Calculated properties

amorphous phase of In-Ga-Zn-O with 1:2:1 cation stoichiometry, O atom (of a hydroxyl; neighbours Ga at 2.03 Å (which has 5 O), Zn at 2.04 Å (4 O), In at 2.16 Å (6 O); H at 0.994 Å; 0.99 Å from the defect) at interstitial H (charge +1; as a hydroxyl; nearest metals Zn at 2.4 Å, Ga at 2.5 Å, In at 2.7 Å, Zn at 2.8 Å and Zn at 2.9 Å) by r2SCAN meta-GGA (remark: such values missed their lab check; a learned potential made the glass) -> ¹⁷O quadrupolar coupling constant C_Q -5.00 MHz, electric field gradient asymmetry parameter 0.30
amorphous phase of In-Ga-Zn-O with 2:3:1 cation stoichiometry, O atom (bonded to 2 In and 1 Ga; 3.69 Å from the defect) at interstitial H (charge +1; as a hydroxyl; nearest metals Ga at 2.3 Å, Ga at 2.6 Å, In at 2.6 Å, In at 3.0 Å and Ga at 3.0 Å) by HSE06 on r2SCAN geometries (remark: such values missed their lab check; a learned potential made the glass) -> ¹⁷O quadrupolar coupling constant C_Q 5.67 MHz
amorphous phase of In-Ga-Zn-O with 1:3:6 cation stoichiometry, O atom (bonded to 4 Zn; 2.15 Å from the defect) at an O vacancy (charge +2; the missing O was bonded to 1 Ga and 3 Zn; nearest metals Zn at 2.0 Å, Zn at 2.0 Å, Ga at 2.2 Å, Zn at 2.8 Å and Ga at 3.0 Å) by HSE06 on r2SCAN geometries (remark: such values missed their lab check; a learned potential made the glass; includes a lasting rearrangement of the glass) -> ¹⁷O quadrupolar coupling constant C_Q 2.24 MHz
amorphous GaZnO_x (Ga/Zn = 1/2), O atom (bonded to 2 Ga and 1 Zn; 3.94 Å from the defect) at an O vacancy (charge +2; the missing O was bonded to 1 Ga and 3 Zn; nearest metals Zn at 2.3 Å, Zn at 2.8 Å, Zn at 3.3 Å, Zn at 3.3 Å and Zn at 3.6 Å) by LAK on r2SCAN geometries (remark: such values missed their lab check; a learned potential made the glass; includes a lasting rearrangement of the glass) -> ¹⁷O quadrupolar coupling constant C_Q 4.38 MHz
amorphous In-Zn oxide (In:Zn = 2:1), O atom (neighbours In at 2.10 Å (which has 5 O), In at 2.13 Å (5 O), In at 2.20 Å (5 O); 2.62 Å from the defect) at an O vacancy holding one H (charge +1; as H on metal; the missing O was bonded to 4 In; nearest metals In at 2.1 Å, In at 2.2 Å, In at 2.4 Å, In at 2.8 Å and Zn at 3.7 Å) by r2SCAN meta-GGA (remark: such values missed their lab check; a learned potential made the glass; the structure isn't a minimum in HSE06) -> ¹⁷O quadrupolar coupling constant C_Q 4.41 MHz, electric field gradient asymmetry parameter 0.42
amorphous In-Ga-Zn oxide (In:Ga:Zn = 3:2:1), O atom (bonded to 3 In and 1 Ga; 3.27 Å from the defect) at an O vacancy holding one H (charge -1; as H on metal; the missing O was bonded to 1 In, 2 Ga and 1 Zn; nearest metals Ga at 1.8 Å, In at 1.9 Å, Ga at 2.3 Å, Zn at 2.3 Å and Ga at 3.5 Å) by HSE06 on r2SCAN geometries (remark: such values missed their lab check; a learned potential made the glass; metals trap two of the electrons, and in HSE06 such forms are almost never as stable as charge +1) -> ¹⁷O quadrupolar coupling constant C_Q 2.82 MHz
amorphous phase of In-Ga-Zn-O with 10:1:1 cation stoichiometry, O atom (bonded to 3 In and 1 Zn at 2.02 to 2.16 Å), melt-quench model no. 6, without defects by HSE06 on r2SCAN geometries (remark: such values missed their lab check; a learned potential made the glass; the sign means little, as η is near 1) -> ¹⁷O quadrupolar coupling constant C_Q -1.27 MHz
amorphous In-Ga-Zn oxide (In:Ga:Zn = 2:1:3), O atom (bonded to 2 In and 2 Zn; to 3 In and 1 Zn without the defect; 2.03 Å from the defect) at an O vacancy (charge +2; the missing O was bonded to 1 In and 3 Zn; nearest metals Zn at 1.9 Å, Zn at 2.1 Å, In at 2.5 Å, Zn at 2.6 Å and Zn at 3.1 Å) by r2SCAN meta-GGA (remark: such values missed their lab check; a learned potential made the glass; the sign means little, as η is near 1) -> ¹⁷O quadrupolar coupling constant C_Q -2.03 MHz, electric field gradient asymmetry parameter 0.96
amorphous InGaO_x (In/Ga = 2/1), O atom (bonded to 2 In and 1 Ga; 3.19 Å from the defect) at an O vacancy (charge 0; the missing O was bonded to 1 In and 2 Ga; nearest metals In at 1.8 Å, Ga at 1.8 Å, Ga at 2.7 Å, Ga at 3.0 Å and In at 3.6 Å) by LAK on r2SCAN geometries (remark: such values missed their lab check; a learned potential made the glass; the structure isn't a minimum in HSE06; it may ionize in a larger cell; the sign means little, as η is near 1) -> ¹⁷O quadrupolar coupling constant C_Q 4.44 MHz
amorphous InGaO_x (In/Ga = 1/5), O atom (bonded to 1 In and 3 Ga; to 1 In and 2 Ga without the defect; 2.65 Å from the defect) at interstitial H (charge -1; as a hydroxyl; nearest metals Ga at 2.6 Å, Ga at 2.7 Å, Ga at 2.8 Å, Ga at 2.9 Å and Ga at 3.0 Å) by LAK on r2SCAN geometries (remark: such values missed their lab check; a learned potential made the glass; metals trap two of the electrons, and in HSE06 such forms are almost never as stable as charge +1; includes a lasting rearrangement of the glass) -> ¹⁷O quadrupolar coupling constant C_Q 3.32 MHz
amorphous In-Zn oxide (In:Zn = 1:5), O atom (bonded to 2 In and 2 Zn at 1.91 to 2.20 Å), defect-free, quenched sample 4 by r2SCAN meta-GGA (remark: such values missed their lab check; a learned potential made the glass; the sign means little, as η is near 1) -> ¹⁷O quadrupolar coupling constant C_Q 1.20 MHz, electric field gradient asymmetry parameter 0.98
amorphous phase of In-Ga-Zn-O with 3:1:1 cation stoichiometry, O atom (bonded to 3 In; 3.35 Å from the defect) at interstitial H (charge +1; as a hydroxyl; nearest metals In at 2.5 Å, Ga at 2.6 Å, Zn at 2.6 Å, In at 2.6 Å and In at 2.7 Å) by r2SCAN meta-GGA (remark: such values missed their lab check; a learned potential made the glass) -> ¹⁷O quadrupolar coupling constant C_Q 4.39 MHz, electric field gradient asymmetry parameter 0.76
amorphous phase of In-Ga-Zn-O with 1:1:4 cation stoichiometry, O atom (bonded to 1 Ga and 3 Zn; 2.81 Å from the defect) at an O vacancy with one H 2.9 Å away (charge -1; as H on metal; the missing O was bonded to 4 Zn; the metals nearest to the vacant site are Zn at 1.1 Å, Zn at 1.6 Å, Zn at 2.2 Å, Zn at 3.2 Å and Zn at 3.3 Å) by HSE06 on r2SCAN geometries (remark: such values missed their lab check; a learned potential made the glass; metals trap two of the electrons, and in HSE06 such forms are almost never as stable as charge +1; includes a lasting rearrangement of the glass) -> ¹⁷O quadrupolar coupling constant C_Q -1.96 MHz
amorphous-phase Ga2O3, O atom (bonded to 2 Ga at 1.84 to 1.90 Å), melt-quench model no. 5, without defects by r2SCAN meta-GGA (remark: such values missed their lab check; a learned potential made the glass; the sign means little, as η is near 1) -> ¹⁷O quadrupolar coupling constant C_Q 5.21 MHz, electric field gradient asymmetry parameter 0.96
amorphous InGaO_x (In/Ga = 3/1), O atom (bonded to 3 In at 2.01 to 2.14 Å) (the lower in coupling of 2 such), melt-quench model no. 7, without defects by HSE06 on r2SCAN geometries (remark: such values missed their lab check; a learned potential made the glass) -> ¹⁷O quadrupolar coupling constant C_Q 4.41 MHz
amorphous-phase InGaZnO4, O atom (bonded to 1 Ga and 3 Zn; 2.88 Å from the defect) at an O vacancy with one H 2.3 Å away (charge +1; as H on metal; the missing O was bonded to 1 In, 1 Ga and 2 Zn; the metals nearest to the vacant site are Ga at 2.0 Å, Zn at 2.2 Å, Zn at 2.4 Å, In at 3.0 Å and Ga at 3.1 Å) by LAK on r2SCAN geometries (remark: such values missed their lab check; a learned potential made the glass) -> ¹⁷O quadrupolar coupling constant C_Q 1.46 MHz
amorphous Ga-Zn oxide (Ga:Zn = 5:1), O atom (bonded to 3 Ga at 1.82 to 2.04 Å), defect-free, quenched sample 7 by HSE06 on r2SCAN geometries (remark: such values missed their lab check; a learned potential made the glass) -> ¹⁷O quadrupolar coupling constant C_Q 5.17 MHz
amorphous In-Zn oxide (In:Zn = 1:1), O atom (bonded to 4 In at 2.11 to 2.27 Å), defect-free, quenched sample 7 by HSE06 on r2SCAN geometries (remark: such values missed their lab check; a learned potential made the glass; the sign means little, as η is near 1) -> ¹⁷O quadrupolar coupling constant C_Q 1.56 MHz
amorphous GaZnO_x (Ga/Zn = 1/1), O atom (bonded to 1 Ga and 3 Zn; 3.03 Å from the defect) at interstitial H (charge +1; as a hydroxyl; nearest metals Ga at 2.4 Å, Ga at 2.5 Å, Zn at 2.8 Å, Zn at 2.8 Å and Ga at 3.0 Å) by r2SCAN meta-GGA (remark: such values missed their lab check; a learned potential made the glass) -> ¹⁷O quadrupolar coupling constant C_Q -2.80 MHz, electric field gradient asymmetry parameter 0.82
amorphous phase of In-Ga-Zn-O with 5:1:6 cation stoichiometry, O atom (bonded to 1 In and 3 Zn; 3.32 Å from the defect) at interstitial H (charge +1; as a hydroxyl; nearest metals Zn at 2.4 Å, Ga at 2.5 Å, In at 2.7 Å, In at 2.7 Å and In at 3.0 Å) by LAK on r2SCAN geometries (remark: such values missed their lab check; a learned potential made the glass; includes a lasting rearrangement of the glass) -> ¹⁷O quadrupolar coupling constant C_Q -3.10 MHz
amorphous GaZnO_x (Ga/Zn = 2/1), O atom (bonded to 3 Ga; 3.63 Å from the defect) at interstitial H (charge -1; as H on metal; nearest metals Ga at 1.5 Å, Zn at 2.4 Å, Ga at 2.5 Å, Ga at 2.9 Å and Ga at 3.3 Å) by LAK on r2SCAN geometries (remark: such values missed their lab check; a learned potential made the glass; usually not the lowest form at this charge) -> ¹⁷O quadrupolar coupling constant C_Q 4.74 MHz
amorphous phase of In-Ga-Zn-O with 2:1:1 cation stoichiometry, O atom (bonded to 1 In, 1 Ga and 1 Zn; 3.72 Å from the defect) at an O vacancy (charge 0; the missing O was bonded to 3 In and 1 Zn; nearest metals In at 1.8 Å, Zn at 2.1 Å, In at 2.3 Å, In at 2.3 Å and Ga at 3.3 Å) by r2SCAN meta-GGA (remark: such values missed their lab check; a learned potential made the glass) -> ¹⁷O quadrupolar coupling constant C_Q 4.84 MHz, electric field gradient asymmetry parameter 0.88
amorphous-phase In2O3, O atom (bonded to 3 In; 3.67 Å from the defect) at an O vacancy with one H 2.5 Å away (charge -1; as H on metal; the missing O was bonded to 3 In; the metals nearest to the vacant site are In at 1.7 Å, In at 2.0 Å, In at 2.5 Å, In at 3.3 Å and In at 4.0 Å) by LAK on r2SCAN geometries (remark: such values missed their lab check; a learned potential made the glass; it may ionize in a larger cell; metals trap two of the electrons, and in HSE06 such forms are almost never as stable as charge +1) -> ¹⁷O quadrupolar coupling constant C_Q 3.31 MHz
amorphous InZnO_x (In/Zn = 1/3), O atom (of a hydroxyl; neighbours Zn at 1.97 Å (which has 4 O), Zn at 2.07 Å (4 O), In at 2.27 Å (5 O); H at 0.969 Å; 0.97 Å from the defect) at interstitial H (charge +1; as a hydroxyl; nearest metals Zn at 2.4 Å, Zn at 2.5 Å, Zn at 2.7 Å, In at 2.8 Å and Zn at 3.0 Å) by r2SCAN meta-GGA (remark: such values missed their lab check; a learned potential made the glass) -> ¹⁷O quadrupolar coupling constant C_Q -6.65 MHz, electric field gradient asymmetry parameter 0.21